We ran MACE-MPA-0 (machine-learned potential) on NaCuGaBO4 (space group I-4) and found that its bulk modulus is 116 GPa.

We ran hybrid DFT (HSE06) on Mg2ScPd3 (space group P4/mmm) and found that its bulk modulus is 101 GPa.

When BaPdZnAl (space group R3m) is calculated with hybrid DFT (HSE06), the bulk modulus is 49 GPa.

When V3IrGeSi3 (space group R3) is calculated with PET-OMat-S (machine-learned potential), the bulk modulus is 178 GPa.

When Hg3Se2Te (space group P3m1) is calculated with DFT (PBEsol), the bulk modulus is 47 GPa.

We ran DFT (PBEsol) on TaMn3Ge2C2 (space group P3m1) and found that its bulk modulus is 202 GPa.

When ordered HfSi0.75Ge0.25 (space group Pm) is calculated with DFT (PBEsol), the bulk modulus is 155 GPa.

When Bi2STeCl2 (space group P3m1) is calculated with PET-MAD-S 1.6+D3(BJ) (machine-learned potential), the bulk modulus is 24 GPa.

We ran DFT (PBEsol) on PbGe7 (space group P3m1) and found that its bulk modulus is 58 GPa.

When NiPd3Co4 (space group C222) is calculated with DFT (PBEsol), the bulk modulus is 216 GPa.

When PtMoTe4 (space group P-6m2) is calculated with DFT (LDA), the bulk modulus is 51 GPa.

We ran DFT (PBEsol) on Na6Ga2As3P (space group Cm) and found that its bulk modulus is 21 GPa.